amorphous Ga-Zn oxide (Ga:Zn = 5:1), Ga atom (bonded to 4 O; to 5 O without the defect; 3.11 Å from the defect) at an O vacancy with one H 2.8 Å away (charge -1; as H on metal; the missing O was bonded to 3 Ga; the metals nearest to the vacant site are Ga at 1.5 Å, Ga at 1.6 Å, Ga at 2.3 Å, Ga at 2.9 Å and Ga at 3.1 Å)
functional: DFT (r2SCAN)
remark: not checked against measurements; a learned potential made the glass; metals trap two of the electrons; without the cell's charged background, about 0.2 eV higher per unit of positive charge; with the core hole its sign may differ
initial-state Ga 1s binding-energy shift (relative to its element's mean in the defect-free film): -0.06 eV
initial-state Ga 1s binding-energy shift (relative to the same atom without the defect): -0.12 eV

amorphous indium gallium oxide with an atomic In:Ga ratio of 1:5, Ga atom (bonded to 4 O; 2.38 Å from the defect) at an O vacancy (charge +2; the missing O was bonded to 3 Ga; nearest metals Ga at 1.8 Å, Ga at 2.3 Å, Ga at 2.4 Å, Ga at 2.5 Å and In at 3.5 Å)
functional: DFT (r2SCAN)
remark: not checked against measurements; a learned potential made the glass; without the cell's charged background, about 0.2 eV higher per unit of positive charge; with the core hole its sign may differ
initial-state Ga 1s binding-energy shift (relative to its element's mean in the defect-free film): 0.04 eV
initial-state Ga 1s binding-energy shift (relative to the same atom without the defect): 0.27 eV

amorphous Ga₂O₃ (a-Ga₂O₃), Ga atom (bonded to 4 O; to 5 O without the defect; 2.49 Å from the defect) at an O vacancy (charge +2; the missing O was bonded to 4 Ga; nearest metals Ga at 2.0 Å, Ga at 2.1 Å, Ga at 2.5 Å, Ga at 2.7 Å and Ga at 3.1 Å)
functional: DFT (r2SCAN)
remark: not checked against measurements; a learned potential made the glass; without the cell's charged background, about 0.2 eV higher per unit of positive charge; with the core hole its sign may differ
initial-state Ga 1s binding-energy shift (relative to its element's mean in the defect-free film): 0.15 eV
initial-state Ga 1s binding-energy shift (relative to the same atom without the defect): 0.25 eV

amorphous gallium zinc oxide with an atomic Ga:Zn ratio of 2:1, Ga atom (neighbours O at 1.81, 1.84, 1.84 and 1.89 Å; nearest metal Zn at 2.87 Å; 3.58 Å from the defect) at interstitial H (charge +1; as a hydroxyl; nearest metals Zn at 2.4 Å, Ga at 2.4 Å, Ga at 2.6 Å, Zn at 2.6 Å and Ga at 2.8 Å)
functional: DFT (r2SCAN)
remark: not checked against measurements; a learned potential made the glass; includes a lasting rearrangement of the glass; without the cell's charged background, about 0.2 eV higher per unit of positive charge; with the core hole its sign may differ
initial-state Ga 1s binding-energy shift (relative to its element's mean in the defect-free film): 0.11 eV
initial-state Ga 1s binding-energy shift (relative to the same atom without the defect): 0.27 eV